Simulation summary

Formula  System  Method  Remark  Result
CH$_2$CNCH$_2$ adsorbate on the Ni/Si-terminated NiSi(111) facet  -  r²SCAN+rVV10//rev-vdW-DF2  the same calculation in rev-vdW-DF2 missed its lab check; the surface itself rearranges  energy of formation from CH$_4$(g), NH$_3$(g) and H$_2$(g) 3.17 eV
interstitial O in amorphous In-Ga oxide (In:Ga = 1:1)  at a site where it rests at charge 0 as a peroxide ion, with O bonded to Ga at 1.93 Å, Ga at 1.94 Å, and O bonded to Ga at 1.98 Å, In at 2.15 Å, Fermi level at the conduction band minimum, against ½O2  HISS  a learned potential made the glass; not checked against measurements, and a related check on crystals missed; one site in one model; includes a lasting rearrangement of the glass  defect formation energy E^f[X^q] for q = -2 -2.30 eV
N on O's site in amorphous In2O3  mean over sites, Fermi level at the conduction band minimum, against ½N2 and ½O2  DFT-r2SCAN  a learned potential made the glass; not checked against measurements, and a related check on crystals missed  defect formation energy E^f[X^q] for q = +1 4.86 eV; defect formation energy E^f[X^q] for q = -1 4.63 eV
F on O's site in amorphous In-Ga-Zn oxide (In:Ga:Zn = 4:1:1)  at an O site originally bonded to Ga at 1.98 Å, In at 2.11 Å, In at 2.23 Å, In at 2.43 Å, Fermi level at the conduction band minimum, against ½F2 and ½O2  HISS  a learned potential made the glass; not checked against measurements; one site in one model  defect formation energy E^f[X^q] for q = +1 -0.98 eV
H interstitial near the amorphous Al$_2$O$_3$/amorphous SiO$_2$ interface  host a-Al$_2$O$_3$, depth from interface 1: 2.1 Å, bonded neighbors: 1 O at q = +1, 2 Al at q = -1, Fermi level: VBM of a-Al$_2$O$_3$, reservoir: H$_2$ molecules  HISS  one site in one model; its depth differs with its charge; not checked against measurements  E^f (q = +1) -3.07 eV; E^f (q = -1) 5.18 eV
Ti(N(CH3)2)Cl adsorbed on Si-terminated C54-TiSi2(111)  -  rev-vdW-DF2  this method missed its lab check  formation energy relative to Ti(s), CH$_4$(g), NH$_3$(g), HCl(g) and H$_2$(g) -1.39 eV
CH$_3$NHCH adsorbate on the Al/Co-terminated CoAl(110) facet  -  r²SCAN+rVV10//rev-vdW-DF2  the same calculation in rev-vdW-DF2 missed its lab check; some starts fell apart, so it may be short-lived; the slab's lower magnetic state isn't used  energy of formation from CH$_4$(g), NH$_3$(g) and H$_2$(g) 1.63 eV
oxygen vacancy near the a-HfO$_2$/a-In$_3$GaZn$_2$O$_8$ interface  2.1 Å from interface 2 in a-HfO$_2$, coordinated by 4 Hf, E$_F$ at the a-In$_3$GaZn$_2$O$_8$ VBM, chemical potential referenced to O$_2$ molecules  DFT-HSE06  one site in one model; a lower structure may be missing; not checked against measurements  E^f (q = +2) -1.85 eV
CH3CH(CH2)NCHCNC(CH2)CH3 adsorbed on Ni-terminated δ-Ni2Si(100) (axes b < a < c)  -  rev-vdW-DF2  this method missed its lab check  energy of formation from CH$_4$(g), NH$_3$(g) and H$_2$(g) 7.81 eV
CHNH$_2$ adsorbate on the N/Ti-terminated TiN(100) facet  -  rev-vdW-DF2  this method missed its lab check  energy of formation from CH$_4$(g), NH$_3$(g) and H$_2$(g) 1.80 eV
adsorbed CH$_3$C(O)CC(CH$_3$)O on Ir(211)  -  r²SCAN+rVV10//rev-vdW-DF2  the same calculation in rev-vdW-DF2 missed its lab check  energy of formation from CH$_4$(g), H$_2$O(g) and H$_2$(g) 3.98 eV
CCC adsorbed on Al-terminated Al3Ta(110)  -  r²SCAN+rVV10//rev-vdW-DF2  the same calculation in rev-vdW-DF2 missed its lab check  reaction energy of formation from gaseous CH$_4$ and gaseous H$_2$ 4.90 eV